Calculated properties

SnGe₂C₄Si in I4̄, tetragonal by PET-OMat-S (machine-learned potential) -> enthalpy of mixing ΔH_mix from the I4̄ end members SnGe₆Si and SnC₆Si -154.0 meV per atom